Calculated properties

formula; system; method; result
gaseous CH2=CMeCOOMe; name: methyl methacrylate; ωB97X-D3(BJ); "least positive Hirshfeld partial charge among the CH3 groups 0.05 e; maximum Hirshfeld partial charge among the CH3 groups 0.15 e; Hirshfeld q_min(O) -0.28 e; highest Hirshfeld charge on any O atom -0.12 e; min. Hirshfeld charge, single C atom (no C–H bond) -0.03 e; highest Hirshfeld charge among C atoms not bonded to H 0.20 e"
gaseous Hacac⁺; doublet, cation of: acetylacetone (enol); ωB97X-D3(BJ); "least positive Hirshfeld partial charge among the CH3 groups 0.19 e; maximum Hirshfeld partial charge among the CH3 groups 0.22 e; min. Hirshfeld charge, single C atom (no C–H bond) 0.19 e; highest Hirshfeld charge among C atoms not bonded to H 0.22 e; Hirshfeld group charge of OH 0.13 e; Hirshfeld group charge of CH 0.18 e"